Calculated properties

Cu5Ge2 (R-3m), -3.6% biaxial strain in the (0001) plane, other dimensions held by DFT (PBE) → average nearest-neighbor distance ⟨d_NN⟩ 2.427 angstrom, minimum first-shell distance around Ge 2.418 angstrom, maximum first-shell bond length around germanium 2.851 angstrom